First-principles data

a-SiO2 (4.1 OH/nm²), reaction O-[C4H12NSi]* + Mo(NtBu)2(NMe2)2 → O-Mo(NtBu)2(NMe2)* + [C4H12NSi]NMe2 (Mo(NtBu)2(NMe2)2 = bis(tert-butylimido)bis(dimethylamido)molybdenum) at a full inhibitor layer of bis(dimethylamino)dimethylsilane (bound by SiMe2(NMe2)2 + H* → SiC4H12N* + C2H7N; 2.1 per nm²), 1.45 nm² cell, gas at 10 Pa
functional: transition-state theory on r²SCAN+rVV10
remark: not checked against measurements; from a constrained structure, not a true saddle; one patch of a glass that a learned potential made; the slab has a lower form; with estimated vibrations
log₁₀ of the Arrhenius prefactor for the surface reaction starting from the adsorbed state, in s⁻¹, at 250 °C: 7.8
log10 k_fwd (k_fwd in s⁻¹, adsorbed reactant) at 250 °C: -12.1